Simulation summary

## BaZn2 (space group Imma), (110) surface, 4.2 Å film
PBEsol results
work function: 2.41 eV